Computed values

Formula; Space group; Case; Theory; Remark; Formation energy E_f [eV]
ordered Hg₀.₄Zn₀.₆S₀.₈Se₀.₂; #119; neutral native zinc interstitial, vs. pure elements, 30 atoms/cell; SOGGA11; doubtful: it includes the strain energy of another functional's geometry; 2.0
Ti₃VC₂; #194; neutral vanadium antisite on the titanium site (6-fold site), vs. pure elements, 48 atoms/cell; r2SCAN; doubtful: the cells may differ in a second way, such as a distortion that only some of them made, so their differences needn't come from the stated change; 0.3
SrCaSi; #216; neutral vacancy on the strontium sublattice, vs. pure elements, 24 atoms/cell; LDA; doubtful: it includes the strain energy of another functional's geometry; 3.1
CoAgCu; #12; neutral vacancy on the cobalt sublattice, vs. pure elements, 36 atoms/cell; SevenNet-l3i5 (machine-learned potential); -; 0.8
Au₃Ag₅In₄; #156; neutral gold antisite on the silver site (next to 6 Ag and 6 In), vs. pure elements, 48 atoms/cell; HSE06; doubtful: it includes the strain energy of another functional's geometry; -0.3
Au₂Cu₂SnSb; #107; neutral tin antisite on the antimony site, vs. pure elements, 30 atoms/cell; PET-OMAD-S (machine-learned potential); -; -0.3
NbWCo₆; #187; neutral carbon interstitial defect, vs. pure elements, 24 atoms/cell; PBEsol; -; 0.7
NpPd₃; #221; neutral vacancy on the neptunium sublattice, 32-atom simulation cell, Pd-rich chemical potentials; MACE-MPA-0 (machine-learned potential); -; 0.3
Y₃Pt₈Cu; #1; neutral oxygen interstitial defect, vs. pure elements, 36 atoms/cell; PBEsol; doubtful: a reported test of magnetic order or of stability may not show what is said of it; -2.1
Ga₃Al₃PSb₅; #25; neutral aluminum antisite on the gallium site (site 2 of 3), vs. pure elements, 24 atoms/cell; PET-OMat-S (machine-learned potential); -; -0.2
RbCrSnSe₄; #6; neutral vacancy on the selenium sublattice (site 1 of 4), vs. pure elements, 28 atoms/cell; PBEsol; doubtful: the cells may differ in a second way, such as a distortion that only some of them made, so their differences needn't come from the stated change; 1.3
Ga7N2P2As3; P1; neutral P-on-N antisite (site 1 of 2), 28-atom cell, from the pure elements; r2SCAN; -; -0.8
Sr₄ScTi₃O₁₂; #229; neutral strontium antisite on the titanium site, vs. pure elements, 40 atoms/cell; r2SCAN; -; 11.3
CsBeBr₃; #12; neutral vacancy on the cesium sublattice, vs. pure elements, 40 atoms/cell; r2SCAN; -; 5.6
LaCu4P3; P4/mmm; neutral O interstitial, 32-atom cell, from the pure elements; HSE06; doubtful: it includes the strain energy of another functional's geometry; -1.4
Ra₂YOsO₆; #139; neutral yttrium antisite on the radium site, vs. pure elements, 40 atoms/cell; GAM; "not the ground state; doubtful: it includes the strain energy of another functional's geometry"; 0.5
LiYS₂; #141; neutral oxygen interstitial defect, vs. pure elements, 32 atoms/cell; r2SCAN; -; -1.0
Ca₃BiO₆; #148; neutral vacancy on the bismuth sublattice (site 2 of 2), vs. pure elements, 40 atoms/cell; PBEsol; doubtful: two programs disagree under PBEsol; 3.7
Y₃Sb; #1; neutral native yttrium interstitial, 32-atom simulation cell, Y-rich chemical potentials; MACE-MPA-0 (machine-learned potential); -; 2.3
InAl7P5As3; Cm; neutral Al vacancy (site 7 of 7), 32-atom cell, from the pure elements; optPBE-vdW; doubtful: it includes the strain energy of another functional's geometry; 3.9
Ni₆In₂C; #123; neutral vacancy on the nickel sublattice (13-fold site), vs. pure elements, 36 atoms/cell; HSE06; doubtful: it includes the strain energy of another functional's geometry; 1.1
Y2Ge2Bi; P4/mbm; neutral Y vacancy, 30-atom cell, from the pure elements; PBEsol; doubtful; 2.4
HfZrCS; #160; neutral zirconium antisite on the hafnium site, vs. pure elements, 28 atoms/cell; HSE06; doubtful: it includes the strain energy of another functional's geometry; -0.1
Ga₆P₅Sb; #156; neutral vacancy on the gallium sublattice (site 5 of 6), vs. pure elements, 48 atoms/cell; LDA; doubtful: it includes the strain energy of another functional's geometry; 3.4